We ran r²SCAN on a Zr_Ca center (18-fold site) in Ca3Au9Sn2 (space group C2/m, monoclinic) (1 of 6 replaced) and found that its mean density of states in a window of roughly ±0.4 eV centred on EF is 0.392 states/eV per atom.
When a Sn_Zr center (site 1 of 2) in Hf3Zr2Se6Te4 (space group P3m1, trigonal) (1 of 6 replaced) is calculated with PBEsol, the mean density of states in a window of roughly ±0.4 eV centred on EF is 0.229 states/eV per atom.
When Co2BiO6 (space group P-31m, trigonal) is calculated with HSE06 (remark: doubtful: it includes the strain energy of another functional's geometry), the heat of formation is -0.82 eV atom⁻¹.
When a Tl_Ga center in MgIn9Ga2 (space group P4/mmm, tetragonal) (1 of 4 replaced) is calculated with r²SCAN, the substitution energy is -0.08 eV.